Calculated properties

Ir/Ir via interface, fcc (111) on both sides, with 3.5 B atoms/nm² at the interface, listed from the bottom up, close-packed rows parallel, the two leads aligned by PBEsol+SOC + Landauer transport (remark: the same calculation in r2SCAN missed its lab check on sharp joins of pure metals; an idealized interface) → RA product 0.161 fΩ m², R̄ 22.6 %, area-normalised Landauer conductance, G/A 1.402 ×10¹⁵ S/m²
the Σ3 (55-7)/(-1-13)[1-10] asymmetric tilt grain boundary in fcc Au by LAK + Landauer transport (remark: the same calculation in r2SCAN missed its lab check; a lower structure may exist; may depend on the cell's size) → RA product 0.225 fΩ m², mean electron reflectivity seen from the (55-7) grain 15.1 %, mean electron reflectivity seen from the (-1-13) grain 17.4 %, area-normalised Landauer conductance, G/A 0.7241 ×10¹⁵ S/m²
bcc Mo/Os2Al3-type Ru2Al3 interface with contact planes Mo(110)//Ru2Al3(110), listed from the bottom up, matched at 13:3 surface cells, strained by up to 2.3%, each crystal's close-packed rows turned from the last one's by 1° by LAK + Landauer transport (remark: the same calculation in r2SCAN missed its lab check on sharp joins of pure metals; an idealized interface) → RA product 2.66 fΩ m², mean electron reflection probability for incidence from the lower Mo 77.6 %, R̄ (incident from the upper Ru2Al3) 53.1 %, area-normalised Landauer conductance, G/A 0.2457 ×10¹⁵ S/m²
43° (-6 4 2 11)/(3 -2 -1 -1) asymmetric GB in hcp Ru by PBEsol + Landauer transport (remark: the same calculation in r2SCAN missed its lab check) → RA product 0.814 fΩ m², mean electron reflectivity seen from the (-6 4 2 11) grain 59.7 %, mean electron reflectivity seen from the (3 -2 -1 -1) grain 53.9 %, area-normalised Landauer conductance, G/A 0.6978 ×10¹⁵ S/m²
Σ3 asymmetric tilt grain boundary with (44-5) and (-2-27) boundary planes about the [1-10] axis in CsCl-type NiAl by r²SCAN + Landauer transport (remark: this method missed its lab check on pure metals' clean boundaries) → RA product 0.431 fΩ m², mean electron reflectivity seen from the (44-5) grain 33.1 %, mean electron reflectivity seen from the (-2-27) grain 28.8 %, area-normalised Landauer conductance, G/A 0.7191 ×10¹⁵ S/m²
the Σ3 (771)/(113)[1-10] asymmetric tilt grain boundary in rock-salt TiN by PBEsol + Landauer transport (remark: the same calculation in r2SCAN missed its lab check on pure metals' clean boundaries) → RA product 1.21 fΩ m², mean electron reflectivity seen from the (771) grain 60.5 %, mean electron reflectivity seen from the (113) grain 59.7 %, area-normalised Landauer conductance, G/A 0.4979 ×10¹⁵ S/m²
the bcc W(110) / D023 Al3Zr(114) junction, listed from the bottom up, matched at 16:2 surface cells, strained by up to 1.6%, each crystal's close-packed rows turned from the last one's by 15° by LAK + Landauer transport (remark: the same calculation in r2SCAN missed its lab check on sharp joins of pure metals; an idealized interface) → RA product 3.02 fΩ m², mean electron reflection probability for incidence from the lower W 71.2 %, R̄ (incident from the upper Al3Zr) 48.2 %, area-normalised Landauer conductance, G/A 0.1974 ×10¹⁵ S/m²
Σ3 (552)//(112) asymmetric tilt boundary about [1-10] in body-centered cubic niobium by r²SCAN + Landauer transport (remark: this method missed its lab check; may not be converged) → RA product 0.522 fΩ m², mean electron reflectivity seen from the (552) grain 49.2 %, mean electron reflectivity seen from the (112) grain 49.7 %, area-normalised Landauer conductance, G/A 0.9473 ×10¹⁵ S/m²
hcp Ru(0001) / Al-terminated θ-CuAl2(110) junction, listed from the bottom up, matched at 13:4 surface cells, strained by up to 0.8%, each crystal's close-packed rows turned from the last one's by 14° by PBEsol + Landauer transport (remark: the same calculation in r2SCAN missed its lab check on sharp joins of pure metals; an idealized interface; may not be converged) → RA product 1.34 fΩ m², mean electron reflection probability for incidence from the lower Ru 72.7 %, R̄ (incident from the upper CuAl2) 50.3 %, area-normalised Landauer conductance, G/A 0.4587 ×10¹⁵ S/m²
bcc Mo(110) / 4 atomic planes of Mo2N (fcc metal with ordered N in half of its octahedral holes)(001) / bcc Mo(110) junction, listed from the bottom up, matched at 8:3:8 surface cells, strained by up to 3.2%, each crystal's close-packed rows turned from the last one's by 8° then 8° by LAK + Landauer transport (remark: the same calculation in r2SCAN missed its lab check on sharp joins of pure metals; an idealized interface; a layer is distorted or partly rebuilt; a lower structure may exist) → RA product 2.62 fΩ m², R̄ 74.5 %, area-normalised Landauer conductance, G/A 0.2847 ×10¹⁵ S/m²
Σ21 (541)[-111] symmetric tilt grain boundary in CsCl-type RhAl by LAK + Landauer transport (remark: the same calculation in r2SCAN missed its lab check on pure metals' clean boundaries) → RA product 3.99 fΩ m², R̄ 61.8 %, area-normalised Landauer conductance, G/A 0.1547 ×10¹⁵ S/m²
Σ41 (910)[001] symmetric tilt grain boundary in bcc Mo by PBEsol + Landauer transport (remark: the same calculation in r2SCAN missed its lab check; may depend on the cell's size) → RA product 0.359 fΩ m², R̄ 31.3 %, area-normalised Landauer conductance, G/A 0.8733 ×10¹⁵ S/m²
the hcp Ru(0001) / 4 atomic planes of bcc Ta(110) / CsCl-type NiAl(110) junction, listed from the bottom up, matched at 15:12:8 surface cells, strained by up to 2.5%, each crystal's close-packed rows turned from the last one's by 4° then 4° by r²SCAN + Landauer transport (remark: this method missed its lab check on sharp joins of pure metals; an idealized interface) → RA product 2.05 fΩ m², mean electron reflection probability for incidence from the lower Ru 79.3 %, R̄ (incident from the upper NiAl) 65.6 %, area-normalised Landauer conductance, G/A 0.3542 ×10¹⁵ S/m²
asymmetric (1 -3 -1)/(-4 2 -1) interface between MnP-type RhSi grains misoriented by 78° by LAK + Landauer transport (remark: the same calculation in r2SCAN missed its lab check on pure metals' clean boundaries; a lower structure may exist) → RA product 5.43 fΩ m², mean electron reflectivity seen from the (1 -3 -1) grain 70.5 %, mean electron reflectivity seen from the (-4 2 -1) grain 56.7 %, area-normalised Landauer conductance, G/A 0.1170 ×10¹⁵ S/m²
the asymmetric 47° grain boundary (1 -1 0)/(-1 -5 2) in θ-CuAl2 by r²SCAN + Landauer transport (remark: this method missed its lab check on pure metals' clean boundaries) → RA product 1.13 fΩ m², mean electron reflectivity seen from the (1 -1 0) grain 49.4 %, mean electron reflectivity seen from the (-1 -5 2) grain 52.2 %, area-normalised Landauer conductance, G/A 0.4508 ×10¹⁵ S/m²
Σ3 (112)[1-10] symmetric tilt grain boundary in fcc Al by PBEsol + Landauer transport (remark: the same calculation in r2SCAN missed its lab check) → RA product 0.297 fΩ m², R̄ 30.8 %, area-normalised Landauer conductance, G/A 1.036 ×10¹⁵ S/m²
bcc Mo(110) / Mo-terminated W5Si3-type Mo5Si3(110) junction, listed from the bottom up, matched at 18:4 surface cells, strained by up to 1.8%, each crystal's close-packed rows turned from the last one's by 7° by r²SCAN + Landauer transport (remark: this method missed its lab check on sharp joins of pure metals; an idealized interface; may not be converged) → RA product 2.65 fΩ m², mean electron reflection probability for incidence from the lower Mo 78.7 %, R̄ (incident from the upper Mo5Si3) 49.4 %, area-normalised Landauer conductance, G/A 0.2415 ×10¹⁵ S/m²
fcc copper(111) electrodes sandwiching roughly 10 Å of melt-quenched TiN, the lowest in energy of 3 small samples, listed from the bottom up, close-packed rows parallel, the two leads aligned by PBEsol + Landauer transport (remark: the same calculation in r2SCAN missed its lab check on sharp joins of pure metals; a learned potential made the glass) → RA product 4.15 fΩ m², R̄ 82.2 %, area-normalised Landauer conductance, G/A 0.1981 ×10¹⁵ S/m²
rock-salt TaC(001) / bcc Mo(110) junction, listed from the bottom up, matched at 5:7 surface cells, strained by up to 0.6%, each crystal's close-packed rows turned from the last one's by 9° by PBEsol+SOC + Landauer transport (remark: the same calculation in r2SCAN missed its lab check on sharp joins of pure metals; an idealized interface) → RA product 1.50 fΩ m², average reflection probability for electrons incident from the lower TaC 55.9 %, mean probability of electron backscattering into the upper Mo for incidence from that side 65.7 %, area-normalised Landauer conductance, G/A 0.4048 ×10¹⁵ S/m²
NiSi (311) twin boundary (MnP type) by PBEsol + Landauer transport (remark: the same calculation in r2SCAN missed its lab check on pure metals' clean boundaries) → RA product 1.86 fΩ m², R̄ 54.3 %, area-normalised Landauer conductance, G/A 0.2916 ×10¹⁵ S/m²
L12 Al3Sc(111) / 4 atomic planes of bcc Ta(110) / L12 Al3Sc(111) junction, listed from the bottom up, matched at 4:15:4 surface cells, strained by up to 4%, each crystal's close-packed rows turned from the last one's by 22° then 22°, the two leads aligned by LAK + Landauer transport (remark: the same calculation in r2SCAN missed its lab check on sharp joins of pure metals; an idealized interface) → RA product 2.64 fΩ m², R̄ 59.0 %, area-normalised Landauer conductance, G/A 0.2234 ×10¹⁵ S/m²
hcp Ru(0001) / 3 atomic planes of N-terminated rock-salt TiN(111) / CsCl-type RuAl(110) junction, listed from the bottom up, matched at 12:10:6 surface cells, strained by up to 3.8%, each crystal's close-packed rows turned from the last one's by 27° then 21° by PBEsol + Landauer transport (remark: the same calculation in r2SCAN missed its lab check on sharp joins of pure metals; an idealized interface) → RA product 2.85 fΩ m², mean electron reflection probability for incidence from the lower Ru 82.9 %, R̄ (incident from the upper RuAl) 79.1 %, area-normalised Landauer conductance, G/A 0.2843 ×10¹⁵ S/m²
Σ3 (111)[1-10] symmetric tilt grain boundary in rock-salt TaC by PBEsol+SOC + Landauer transport (remark: the same calculation in r2SCAN missed its lab check on pure metals' clean boundaries) → RA product 0.774 fΩ m², R̄ 46.8 %, area-normalised Landauer conductance, G/A 0.6040 ×10¹⁵ S/m²
bcc W(110)/W(110) interface with 7 × 10¹⁴ F atoms/cm² between the two sides, listed from the bottom up, close-packed rows parallel by PBEsol+SOC + Landauer transport (remark: the same calculation in r2SCAN missed its lab check on sharp joins of pure metals; an idealized interface) → RA product 1.27 fΩ m², R̄ 48.7 %, area-normalised Landauer conductance, G/A 0.3829 ×10¹⁵ S/m²
Σ77 (645)[11-2] symmetric tilt grain boundary in CsCl-type RuAl by LAK + Landauer transport (remark: the same calculation in r2SCAN missed its lab check on pure metals' clean boundaries) → RA product 1.31 fΩ m², R̄ 64.5 %, area-normalised Landauer conductance, G/A 0.4920 ×10¹⁵ S/m²
Ir(111)/W(110)/Ir(111) heterostructure (fcc/bcc/fcc, 2 atomic planes of W), listed from the bottom up, matched at 15:14:15 surface cells, strained by up to 1.8%, each crystal's close-packed rows turned from the last one's by 11° then 11°, the two leads twinned by LAK + Landauer transport (remark: the same calculation in r2SCAN missed its lab check on sharp joins of pure metals; an idealized interface) → RA product 1.57 fΩ m², R̄ 74.4 %, area-normalised Landauer conductance, G/A 0.4726 ×10¹⁵ S/m²
bcc W(110) / one sheet of 2H-MoS2 / bcc W(110) junction, listed from the bottom up, matched at 6:5:6 surface cells, strained by up to 1.2%, each crystal's close-packed rows turned from the last one's by 19° then 19°, taking the sheet's zigzag rows by PBEsol+SOC + Landauer transport (remark: the same calculation in r2SCAN missed its lab check on sharp joins of pure metals; an idealized interface) → RA product 3.37 fΩ m², R̄ 71.2 %, area-normalised Landauer conductance, G/A 0.2110 ×10¹⁵ S/m²
the asymmetric 60° grain boundary (-9 3 4)/(-5 -1 20) in C11b MoSi2 by LAK + Landauer transport (remark: the same calculation in r2SCAN missed its lab check on pure metals' clean boundaries; a lower structure may exist; sensitive to the cell, as the crystal has few channels; a form of nearly equal energy has another resistance; may not be converged) → RA product 26.2 fΩ m², mean electron reflectivity seen from the (-9 3 4) grain 73.0 %, mean electron reflectivity seen from the (-5 -1 20) grain 76.4 %, area-normalised Landauer conductance, G/A 0.02853 ×10¹⁵ S/m²
asymmetric (1 -2 11)/(6 1 -11) interface between Os2Al3-type Ru2Al3 grains misoriented by 78° by LAK + Landauer transport (remark: the same calculation in r2SCAN missed its lab check on pure metals' clean boundaries; a form of nearly equal energy has another resistance) → RA product 4.15 fΩ m², mean electron reflectivity seen from the (1 -2 11) grain 61.8 %, mean electron reflectivity seen from the (6 1 -11) grain 66.8 %, area-normalised Landauer conductance, G/A 0.1549 ×10¹⁵ S/m²
bcc Mo(110) / Lu-terminated CrB-type LuSi(010) junction, listed from the bottom up, matched at 9:4 surface cells, strained by up to 1.5%, each crystal's close-packed rows turned from the last one's by 19° by r²SCAN + Landauer transport (remark: this method missed its lab check on sharp joins of pure metals; an idealized interface) → RA product 4.34 fΩ m², mean electron reflection probability for incidence from the lower Mo 86.5 %, R̄ (incident from the upper LuSi) 49.4 %, area-normalised Landauer conductance, G/A 0.1568 ×10¹⁵ S/m²
Σ3 (111)[1-10] symmetric tilt grain boundary in bcc Ta by PBEsol+SOC + Landauer transport (remark: the same calculation in r2SCAN missed its lab check; a lower structure may exist; may depend on the cell's size) → RA product 0.935 fΩ m², R̄ 62.1 %, area-normalised Landauer conductance, G/A 0.6646 ×10¹⁵ S/m²
L12 Al3Sc(111) / about 10 Å of melt-quenched TaN / L12 Al3Sc(111) junction, the lowest in energy of 3 small samples, listed from the bottom up, close-packed rows parallel, the two leads twinned by LAK + Landauer transport (remark: the same calculation in r2SCAN missed its lab check on sharp joins of pure metals; a learned potential made the glass; the film has reacted with the leads) → RA product 7.15 fΩ m², R̄ 79.4 %, area-normalised Landauer conductance, G/A 0.1111 ×10¹⁵ S/m²